Computed values

formula & space group & system & measured & method & remark & result \\
\hline
ZrHfCN & #8 & biaxially strained by +3% in the (010) plane & - & PBE & - & electronic density of states near the Fermi level (within about 0.2 eV) 0.265 states/eV per atom; strain energy 34.82 meV atom⁻¹; mean in-plane stress (negative in compression) 14.47 GPa \\
SrMgVO4 & I4mm & at 15 GPa & - & PBE & - & electronic density of states near the Fermi level (within about 0.2 eV) 0.296 states/eV per atom; spin polarization near the Fermi level 82.64 %; largest atomic spin magnetic moment 0.579 μ_B \\
CrFeB$_4$ & #187 & uniaxial [1-100] strain of -2% & - & PBEsol & - & electronic density of states near the Fermi level (within about 0.2 eV) 0.466 states/eV per atom; strain energy 3.167 meV atom⁻¹; uniaxial stress σ (positive in tension) -6.435 GPa \\
NiAuSn6Bi2 & C2 & - & - & rev-vdW-DF2 & - & electronic density of states near the Fermi level (within about 0.2 eV) 0.458 states/eV per atom \\
KIn$_2$CP & #99 & - & - & TPSS & doubtful & electronic density of states near the Fermi level (within about 0.2 eV) 0.110 states/eV per atom \\
Nb$_2$CoInS$_2$ & #6 & biaxially strained by +3% in the (001) plane & - & LDA & - & electronic density of states near the Fermi level (within about 0.2 eV) 0.521 states/eV per atom \\
HfTi$_3$MoN$_5$ & #160 & - & - & r2SCAN & - & electronic density of states near the Fermi level (within about 0.2 eV) 0.454 states/eV per atom \\
Sr2RuSnO6 & #87 & - & - & PBEsol & - & electronic density of states near the Fermi level (within about 0.2 eV) 0.491 states/eV per atom; spin polarization near the Fermi level -99.64 %; largest atomic spin magnetic moment 1.050 μ_B \\
Fe & #229 & biaxially strained by -0.8% in the (001) plane & unstrained Fe (Im-3m): ordered moment = 2.18 μB (for Fe, net of 3d and 4s parts, neutron diffraction) & PBEsol & - & electronic density of states near the Fermi level (within about 0.2 eV) 0.922 states/eV per atom; avg. Fermi velocity v$_F$ 4.377 10⁵ m/s; spin polarization near the Fermi level 40.04 %; largest atomic spin magnetic moment 2.064 μ_B \\
FeTaS$_4$ & #187 & biaxially strained by +4.5% in the (0001) plane & - & SCAN & - & electronic density of states near the Fermi level (within about 0.2 eV) 0.521 states/eV per atom; spin polarization near the Fermi level -41.32 %; largest atomic spin magnetic moment 2.453 μ_B \\
HfSnS2Se2 & - & sheet, +1.5% biaxial strain in its plane & - & PBE & - & electronic density of states near the Fermi level (within about 0.2 eV) 0.142 states/eV per atom; strain energy 3.972 meV atom⁻¹; mean in-plane 2D stress (positive = tensile) 1.011 N/m \\
B2 RuAl & #221 & uniaxial [001] strain of +1.6% & - & r²SCAN+rVV10 & - & electronic density of states near the Fermi level (within about 0.2 eV) 0.757 states/eV per atom; avg. Fermi velocity v$_F$ 5.789 10⁵ m/s; strain energy 2.658 meV atom⁻¹; uniaxial stress σ (positive in tension) 4.006 GPa \\